Computed values

Q: What does r²SCAN give for an O atom (bonded to 1 In, 1 Ga and 1 Zn; 2.86 Å from the defect) at an O vacancy holding two H (charge 0; as two H on metals; the missing O was bonded to 2 Ga and 2 Zn; nearest metals Ga at 1.8 Å, Zn at 2.1 Å, Ga at 2.7 Å, Zn at 2.7 Å and Zn at 3.6 Å) in low-density amorphous structure of InGaZnO₄ at 5.24 grams per cubic centimetre (remark: not checked against measurements; a learned potential made the glass; includes a lasting rearrangement of the glass; with the core hole its sign may differ)?
A: The O 1s BE shift (initial state only) vs. mean O BE of the defect-free film is -0.53 eV and the initial-state O 1s core-level binding energy shift relative to the same atom in the defect-free structure is -0.62 eV.